Calculated properties

Calculations on a two-dimensional crystal of monoclinic Mo<sub>2</sub>SSe<sub>2</sub>Te (Cm, no. 8) (3-layer-thick film) with r2SCAN+D3(BJ) (remark: doubtful) yield an electron affinity (EA) of 3.67 eV.

Calculations on the (10-10) face of hexagonal Mg-La-Au-In compound Mg<sub>3</sub>La<sub>3</sub>Au<sub>2</sub>In (P-62m, no. 189) (13.1 Å thin film) with HSE yield a density of states N(E) averaged over approximately E<sub>F</sub> ± 0.2 eV of 0.618 states/eV per atom.

With GGA-PBEsol, we obtain for monoclinic BeZn<sub>2</sub>TeSe<sub>2</sub> (Cm, no. 8) an average volume per atom of 22.2 Å^3/atom.

Calculations on platinum substituting for chromium in monoclinic KCrO<sub>2</sub> (potassium chromite) (C2/m, no. 12) (1 out of 8) with r2SCAN+SOC (remark: doubtful: the run may have ended in a false, metastable or unconverged electronic or spin state) yield a net μ<sub>spin</sub> per cell of 2.035 μB.